r²SCAN+rVV10 gives MgYRbTe3 (space group Cmcm) a m_h* along a of 0.27 m₀, a hole effective mass along c of 1.4 m₀ and a hole effective mass along [010] of 2.0 m₀.